| crystal | space group | case | theory | remark | eQV_zz/h for ³⁵Cl [MHz] |
|---|---|---|---|---|---|
| 4H-SiC | P63mc | Cl on C's site next to Sc on Si's site, 4H polytype, charge +1, spin 1/2, on the quasi-cubic site of C and the quasi-cubic site of Si, about Cs symmetry, nucleus: Cl with 3 Si at 2.24 to 2.53 Å and 1 Sc at 2.49 Å, part of the defect, 2.53 Å from the atom with the most spin | DD-PBE0 on HSE06 geometries | the sign means little, as η is near 1 | 15.6 |